{"formula": "Mn2FePtNi2", "sg": "P4mm", "xc": "DFT (r2SCAN)", "reflectivity R(λ = 589 nm) [%]": 53.46, "RI at 589 nm": 2.804, "imaginary refractive index (589 nm)": 3.103, "RI at 193 nm": 1.151, "imaginary refractive index (193 nm)": 1.769}
{"formula": "InAu3Sb2", "sg": "Cmcm", "xc": "DFT (r2SCAN)", "reflectivity R(λ = 589 nm) [%]": 78.79, "RI at 589 nm": 1.780, "imaginary refractive index (589 nm)": 5.082, "imaginary refractive index (193 nm)": 1.833}
{"formula": "Pt4Sr2Si3", "sg": "I-4m2", "case": "biaxially strained by -2% in the (100) plane", "xc": "DFT-PBEsol", "reflectivity R(λ = 589 nm) [%]": 49.16, "RI at 589 nm": 2.666, "imaginary refractive index (589 nm)": 2.745, "RI at 193 nm": 1.536, "imaginary refractive index (193 nm)": 1.554}
{"formula": "Cd3MgSe3Te", "sg": "Pmm2", "xc": "N12", "reflectivity R(λ = 589 nm) [%]": 36.49, "RI at 589 nm": 3.983, "imaginary refractive index (589 nm)": 0.504, "RI at 193 nm": 1.364, "imaginary refractive index (193 nm)": 1.726}